First-principles data

inverse trirutile Mn2TeO6 [P4_2/mnm] by r²SCAN+rVV10 -> volumetric mass density 5.74 g/cc, signed distance to the hull of all other phases (positive above) 39 meV atom⁻¹, cohesive energy 4.67 eV per atom [measured: density 5.72 g/cm³ (trirutile, powder, X-ray density)]
La2AgAl2Si [C2/m] by r²SCAN -> volumetric mass density 5.98 g/cc, cohesive energy 4.24 eV per atom, N(E_F) 0.542 per eV per atom
ScAg2In [Fm-3m] by r²SCAN -> volumetric mass density 8.15 g/cc, signed distance to the hull of all other phases (positive above) -45 meV atom⁻¹, cohesive energy 3.38 eV per atom, N(E_F) 0.38 per eV per atom
ThIr2Ge2 [P4/nmm] by r²SCAN -> volumetric mass density 13.78 g/cc, signed distance to the hull of all other phases (positive above) -79 meV atom⁻¹, cohesive energy 6.48 eV per atom, N(E_F) 0.55 per eV per atom
Mg2MnWO6 [R3] by r²SCAN+U -> volumetric mass density 5.88 g/cc, signed distance to the hull of all other phases (positive above) 31 meV atom⁻¹
YbH3 [Fm-3m] by r²SCAN -> volumetric mass density 9.04 g/cc, signed distance to the hull of all other phases (positive above) 86 meV atom⁻¹, cohesive energy 2.76 eV per atom, N(E_F) 0.87 per eV per atom [measured: density 8.33 g/cm³ (fcc)]
CdTiTeO6 [P6_322] by r²SCAN -> volumetric mass density 5.64 g/cc, signed distance to the hull of all other phases (positive above) 25 meV atom⁻¹, cohesive energy 4.68 eV per atom
HfTa4Ge3B [Cmcm] by GGA-PBE -> volumetric mass density 13.24 g/cc, cohesive energy 6.81 eV per atom, N(E_F) 0.41 per eV per atom